First-principles data

According to r²SCAN, Ca2Co2As2N (space group C2/m) has a net magnetization of 0.00 Bohr magnetons per atom.
According to r²SCAN+rVV10, LiScUSe4 (space group Imma) has a net magnetization of 0.00 Bohr magnetons per atom.